{"compound": "(0001)-oriented α-Al2O3 with its surface hydroxylated to 15.3 bridging OH per nm²", "system": "C atom (in C8H8O2Ru; bonded to H, 2 C and Ru; C-C 1.41 to 1.45 Å, C-Ru 2.19 Å; one of 2 alike) of the adsorbed product of the step Ru(chd)(CO)3 → Ru(chd)(CO)2* + CO (chd = 1,3-cyclohexadiene), at a coverage of 0.73/nm²", "method": "r²SCAN ΔSCF on r²SCAN+rVV10 geometries", "remark": "its lab check passed, but had no case like this; the product may have lower forms", "core-level C 1s binding energy (from the vacuum level of the adsorbate-free surface, calibrated to one measured line) [eV]": 289.29}